First-principles data

WPd3 (space group I4/mmm)
functional: PBEsol
remark: without LO-TO splitting
highest zone-center phonon: 230 cm⁻¹

LaInC (space group P4/nmm), constrained to the LaInO lattice
functional: HSE06
computed band gap: 0.00 eV